Simulation summary

Within r2SCAN, Cs4Li3AgTi2Te8 in C2 is found to have a directionally averaged hole effective mass (harmonic mean) of 0.767 mₑ. Within rev-vdW-DF2, an ultrathin sheet of SiSb2Te4 in R-3m (2-layer slab) (remark: doubtful: the gap is so narrow that the bands may be inverted) is found to have a directionally averaged hole effective mass (harmonic mean) of 0.184 mₑ. An ultrathin sheet of BaBi2O4 in R-3m (3-layer slab) was studied in rVV10, where its directionally averaged hole effective mass (harmonic mean) equals 0.744 mₑ. K2RbTlCd2Si2S8 in P222 was studied in r2SCAN, where its directionally averaged hole effective mass (harmonic mean) equals 1.818 mₑ. An ultrathin sheet of lead(II) oxide in P6_3mc (1L nanosheet) was studied in r2SCAN, where its directionally averaged hole effective mass (harmonic mean) equals 1.613 mₑ. Cs2Rb2OBr2 in I4/mmm was studied in PBEsol (remark: doubtful), where its directionally averaged hole effective mass (harmonic mean) equals 1.227 mₑ. Within EV93, YInN2 in Pmmm (remark: doubtful) is found to have a directionally averaged hole effective mass (harmonic mean) of 0.488 mₑ. Fr2MgS2 in Ibam was studied in PBEsol, where its directionally averaged hole effective mass (harmonic mean) equals 1.361 mₑ. Within SG4, ZnMg3S4 in Fmm2 is found to have a directionally averaged hole effective mass (harmonic mean) of 0.586 mₑ. SrAg2Te2 in P-3m1 was studied in N12, where its directionally averaged hole effective mass (harmonic mean) equals 0.194 mₑ. KNaCu2Te2 in P-3m1 was studied in SCAN+rVV10, where its directionally averaged hole effective mass (harmonic mean) equals 0.182 mₑ. Within r2SCAN, Li2TlAsI6 in R-3 is found to have a directionally averaged hole effective mass (harmonic mean) of 0.472 mₑ. Al5AsSb4 in Imm2 was studied in MS-PBEl, where its directionally averaged hole effective mass (harmonic mean) equals 0.325 mₑ. Within WC, Cd3Zn2TeSe4 in Cm (remark: doubtful) is found to have a directionally averaged hole effective mass (harmonic mean) of 0.180 mₑ. AgP3O8 in C2/m was studied in r2SCAN+D3(BJ)-ATM (remark: doubtful: it relaxed to a cell whose proportions differ from the given one's by over 8%), where its directionally averaged hole effective mass (harmonic mean) equals 7.173 mₑ. LiAgHgSiSe4 in Pc was studied in WC (remark: doubtful), where its directionally averaged hole effective mass (harmonic mean) equals 0.859 mₑ. Within BEEF-vdW, MnZnGa4O8 in F-43m (remark: doubtful) is found to have a directionally averaged hole effective mass (harmonic mean) of 3.538 mₑ. Within N12, Mg2ZrTiO6 in R3 (remark: doubtful) is found to have a directionally averaged hole effective mass (harmonic mean) of 2.292 mₑ. FrKI2 in R-3m was studied in TPSS, where its directionally averaged hole effective mass (harmonic mean) equals 1.273 mₑ. Within rVV10, AgHS in Aem2 (remark: doubtful) is found to have a directionally averaged hole effective mass (harmonic mean) of 0.529 mₑ. Within r2SCAN+rVV10, half-Heusler TiNiGe in F-43m is found to have a directionally averaged hole effective mass (harmonic mean) of 0.798 mₑ. Within PBEsol+D3(BJ), MgZn3S2Te2 in Pm is found to have a directionally averaged hole effective mass (harmonic mean) of 0.293 mₑ. Within r2SCAN, Hg2Mg4SSe5 in Cm is found to have a directionally averaged hole effective mass (harmonic mean) of 0.527 mₑ. Within mTASK, Rb2Na2Cd2TeSe3 in Pm is found to have a directionally averaged hole effective mass (harmonic mean) of 0.810 mₑ. Within MGGAC, CsYSnCl6 in P312 (remark: doubtful) is found to have a directionally averaged hole effective mass (harmonic mean) of 7.715 mₑ. Within rVV10, a sheet of CdAt2 in R-3m (2 layers) is found to have a directionally averaged hole effective mass (harmonic mean) of 0.625 mₑ. Within GFN1-xTB (tight binding), HfGe6C7 in Imm2 is found to have a directionally averaged hole effective mass (harmonic mean) of 3.450 mₑ. Cs2SnHgBr6 in R-3 was studied in mBEEF, where its directionally averaged hole effective mass (harmonic mean) equals 0.448 mₑ. Within TM, Cu3AgN4C4O4 in P-1 is found to have a directionally averaged hole effective mass (harmonic mean) of 1.528 mₑ. Within r2SCAN, an ultrathin sheet of Sb2S2Te in R3m (1L nanosheet) is found to have a directionally averaged hole effective mass (harmonic mean) of 0.538 mₑ. Within r2SCAN, Li2Mg3CdSc2Te8 in C2 (remark: doubtful) is found to have a directionally averaged hole effective mass (harmonic mean) of 1.075 mₑ. Within r2SCAN+SOC, Sc2GaAlN4 in C2/m is found to have a directionally averaged hole effective mass (harmonic mean) of 0.626 mₑ.